r2SCAN+rVV10 run on Pt2In3 [P-3m1, No. 164] finished: plasma energy along the a direction = 5.96 eV, ωp,b = 5.96 eV, c-axis plasma frequency = 4.21 eV, plasma frequency maximized over polarization directions = 5.96 eV
r2SCAN+rVV10 run on La5Sb4Te [Immm, No. 71] finished: plasma energy along the a direction = 2.69 eV, ωp,b = 2.88 eV, c-axis plasma frequency = 2.52 eV, plasma frequency maximized over polarization directions = 2.88 eV
r2SCAN+rVV10 run on TlSe-type InGaSe2 finished: plasma energy along the a direction = 0.46 eV, ωp,b = 0.46 eV, c-axis plasma frequency = 0.41 eV, plasma frequency maximized over polarization directions = 0.46 eV
r2SCAN+rVV10 run on HgIn4Te2Se [P2/m, No. 10] finished: plasma energy along the a direction = 4.04 eV, ωp,b = 3.76 eV, c-axis plasma frequency = 4.18 eV, plasma frequency maximized over polarization directions = 4.30 eV
DFT-r2SCAN run on KHf4Se8 [R-3m, No. 166] finished: plasma energy along the a direction = 2.67 eV, ωp,b = 2.67 eV, c-axis plasma frequency = 0.26 eV
r2SCAN+rVV10 run on Mg7Ga [P4/mmm, No. 123] finished: plasma energy along the a direction = 7.10 eV, ωp,b = 7.10 eV, c-axis plasma frequency = 6.87 eV, plasma frequency maximized over polarization directions = 7.10 eV
r2SCAN+rVV10 run on Cs3Te2Se2 [P-1, No. 2] finished: plasma energy along the a direction = 3.65 eV, ωp,b = 1.03 eV, c-axis plasma frequency = 0.55 eV, plasma frequency maximized over polarization directions = 3.65 eV
r2SCAN+rVV10 run on PdSbTe [P213] finished: plasma energy along the a direction = 3.76 eV, ωp,b = 3.76 eV, c-axis plasma frequency = 3.76 eV, plasma frequency maximized over polarization directions = 3.76 eV